Calculated properties

| Formula | Case | Theory | Remark | Thermodynamic threshold (T = 0 K) [eV] |
|---|---|---|---|---|
| gas-phase dissociative electron attachment e⁻ + Mn(allyl)2 → Mn(allyl) + allyl⁻ | - | r2SCAN-D4//ωB97X-D3(BJ) | not checked against measurements; a ground state's spin is unsure | 1.91 |
| gas-phase EI fragmentation Sn(SiH3)3 + e⁻ → [Sn(SiH3)2]⁺ (rearrangement ion) + SiH3 + 2e⁻ | - | r2SCAN-D4//ωB97X-D3(BJ) | not checked against measurements | 9.28 |
| Br⁺ fragment ion production via e⁻ + NHBr2 → NHBr + Br⁺ + 2e⁻ in the gas phase | - | B2GP-PLYP-D3(BJ)//ωB97X-D3(BJ) | not checked against measurements | 13.27 |
| the gas-phase dissociative electron attachment e⁻ + BMe2(NH2) → BMe2⁻ + NH2 | - | CCSD(T)//ωB97X-D3(BJ) | not checked against measurements | 5.64 |
| gas-phase dissociative ionization e⁻ + Al(NMe2)2 → Al(NMe2) + NMe2⁺ + 2 e⁻ | - | r2SCAN-D4//ωB97X-D3(BJ) | not checked against measurements; a ground state's spin is unsure; the ion is taken intact, though it has a lower isomer | 10.67 |
| the gas-phase ion-pair formation e⁻ + ZrF4(NH3) → ZrF4⁻ + NH3⁺ + e⁻ | - | PBE0-D3(BJ)//ωB97X-D3(BJ) | not checked against measurements | 10.38 |
| the gas-phase dissociative ionization e⁻ + WH2Cl3 → WHCl3⁺ + H + 2 e⁻ | - | B2GP-PLYP-D3(BJ)//ωB97X-D3(BJ) | not checked against measurements; a structure keeps a stray imaginary mode | 10.27 |
| Cl⁺ fragment ion production via e⁻ + AsOCl3 → AsOCl2 + Cl⁺ + 2e⁻ in the gas phase | - | ωB97M-V//ωB97X-D3(BJ) | not checked against measurements | 15.80 |
| the gas-phase dissociative ionization e⁻ + RuF3Cl → RuF2Cl + F⁺ + 2 e⁻ | - | CCSD(T)//ωB97X-D3(BJ) | not checked against measurements; some of this molecule's thresholds have a large triples correction; a ground state's spin is unsure | 20.49 |
| dissociative electron attachment to gas-phase TiH3Cl yielding Cl⁻ and TiH3 | - | CCSD(T)//ωB97X-D3(BJ) | not checked against measurements | 1.04 |
| the gas-phase dissociative electron attachment e⁻ + Ag(Me-amd) → Ag + Me-amd⁻ | Me-amd: N,N'-dimethylacetamidinato | PBE0-D3(BJ)//ωB97X-D3(BJ) | not checked against measurements | 0.17 |
| gas-phase dissociative electron attachment e⁻ + TiCl3(OEt) → TiCl2(OEt) + Cl⁻ | - | B2GP-PLYP-D3(BJ)//ωB97X-D3(BJ) | not checked against measurements | 0.65 |
| gas-phase electron-impact dissociative ionization e + CH3F → CH2F⁺ + H + 2e | - | r2SCAN-D4//ωB97X-D3(BJ) | - | 13.31 |
| gas-phase ion-pair formation e⁻ + RuMe(CO)2 → RuMe(CO)⁻ + CO⁺ + e⁻ | - | ωB97M-V//ωB97X-D3(BJ) | not checked against measurements; a ground state's spin is unsure | 14.63 |
| gas-phase ion-pair formation e⁻ + Si(OtBu)2 → Si(OtBu)⁺ + OtBu⁻ + e⁻ | - | B2GP-PLYP-D3(BJ)//ωB97X-D3(BJ) | not checked against measurements | 8.78 |
| gas-phase dissociative ionization e⁻ + Zr(NMe2)(OH)2 → Zr(NMe2)(OH)⁺ + OH + 2 e⁻ | - | r2SCAN-D4//ωB97X-D3(BJ) | not checked against measurements | 11.21 |